Computed values

A W atom (in Cl4W; bonded to 4 Cl, and to 4 Ta of the surface) of the adsorbed product of the step WCl5 → WCl4* + Cl* on bare Ta(110) slab (adsorption density 0.81 nm⁻²) was studied in PBEsol ΔSCF on r2SCAN+rVV10 geometries (remark: not checked against measurements; the product may have lower forms; less sure for a transition metal in a compound), where its core-level W 4f7/2 binding-energy shift (relative to W bonded to 6 F in gaseous WF6, after adding the adsorbate-free surface's work function) equals -9.15 eV.